Computed values

4H-SiC, Si_C-O_i pair, quasi-cubic C site, spin moment 1 μB in charge state +3 and 0 μB in charge state +2; HISS (remark: one charge is never the lowest (negative U); this method missed its lab check); transition level above valence band (+3/+2) 0.25 eV; transition level below conduction band (+3/+2) 3.43 eV
baddeleyite-type HfO2, Ni_i defect, N↑ − N↓ equivalent to 0 μB at q = 0 and 1 μB at q = -1; HISS (remark: one charge is never the lowest (negative U); this method missed its lab check); transition level above valence band (0/-1) 6.13 eV; transition level below conduction band (0/-1) 0.44 eV
wurtzite GaN in P63mc, Fe on Ga's site next to P on N's site, in its lowest form at each charge; DD-r2SCAN (remark: not checked against measurements); transition level above valence band (+1/0) 1.12 eV; pressure coefficient of the transition level's height above the valence band (+1/0) 9 meV/GPa; pressure coefficient of the transition level's depth below the conduction band (+1/0) 28 meV/GPa